beta-gallium(III) oxide, Li–In complex (Li_Ga–In_Ga), charge -2, on the Ga site with 6 O at 1.94 to 2.07 Å, atom: Li with 6 O at 1.97 to 2.29 Å, part of the defect | r2SCAN meta-GGA | Bader charge of Li (ground state): 0.87 e
dimolybdenum nitride (I41/amd, no. 141), Li at an interstitial site (Li_i) | r2SCAN meta-GGA | Bader charge of Li: 0.79 e | magnetic moment of Li: 0 μB | relaxation volume: 10.2 Å³ | shortest Li-N distance: 1.98 Å | shortest Li-Mo distance: 2.12 Å
rhodium silicide (Pnma, no. 62), Li at an interstitial site (Li_i) | r2SCAN meta-GGA | Bader charge of Li: 0.79 e | magnetic moment of Li: 0 μB | relaxation volume: 7.9 Å³ | shortest Li-Si distance: 2.14 Å | shortest Li-Rh distance: 2.33 Å